DFT results

LDA run on Co6Ge4MgSi2 (space group P-6m2, #187) (remark: doubtful: it includes the strain energy of another functional's geometry) finished: excess enthalpy over a mechanical mixture of P6/mmm MgCo6Ge6 and P6/mmm MgCo6Si6 = -0.677 meV atom⁻¹